Calculated properties

formula  symmetry  functional  mean distance from In to its 13 nearest neighbours [Å]
ordered Fe3Al1.5In0.5Si3  #1  HSE06 hybrid DFT  2.782